DFT results

BEEF-vdW on rescaled rev-vdW-DF2 geometries predicts that Si-terminated C49-TiSi₂(021) with one Ti atom 1.3 Å below the surface replaced by Sn (setting a < c < b, Sn not retained on the lattice site) (remark: the same calculation in rev-vdW-DF2 missed its lab check on pure metals; the real surface would probably be partly covered by its own adatoms) has a substitution energy E_sub (Sn from solid α-Sn, Ti to solid Ti) of 2.30 eV.

r²SCAN+rVV10 on rescaled rev-vdW-DF2 geometries predicts that Sc occupying a single Si vacancy 4.2 Å below the MnP-type RhSi(011) surface with Si termination (axis convention b < a < c) (remark: the same calculation in rev-vdW-DF2 missed its lab check on pure metals) has a Sc-for-Si substitution energy vs. solid scandium and silicon of 1.08 eV.

r²SCAN+rVV10 on rescaled rev-vdW-DF2 geometries predicts that In in place of one Zr atom 1.1 Å below the Si-terminated ZrSi2(021) surface (axes c < a < b, In relaxes off the site) (remark: the same calculation in rev-vdW-DF2 missed its lab check on pure metals) has a substitution energy of In for Zr (In referenced to gas-phase InH₃ minus 3/2 H₂, Zr to solid Zr) of 0.83 eV.

RPBE on rescaled rev-vdW-DF2 geometries gives Ir_Ta in TaSi₂(10-12) (Si-terminated, site depth 4.2 Å) (remark: the same calculation in rev-vdW-DF2 missed its lab check on pure metals) an Ir-for-Ta substitution energy vs. solid iridium and tantalum of 1.04 eV.